zinc-blende boron nitride, As at an interstitial site, charge +3 by PBEsol (partly with r²SCAN force constants) + T-matrix (remark: not checked against measurements; the defect's scattering is probably a little low; a weak resonance can come from the cell's size) -> resonant phonon-scattering frequency 7.7 THz